DFT results

r2SCAN+rVV10 with HSE06 band edges run on PrOI(001)/GaAs(110) junction, lattice match 2 (remark: 4f levels left out) finished: E_v(PrOI) - E_v(GaAs) = -1.69 eV, E_c(PrOI) - E_c(GaAs) = 1.32 eV
r2SCAN+rVV10 with HSE06 band edges run on monolayer WSSe (S side down) on Rh(100) (remark: this method failed a lab check: a barrier's change between two contacts, against spectra) finished: Schottky barrier height for electrons = 0.782 eV, Schottky barrier height for holes = 1.15 eV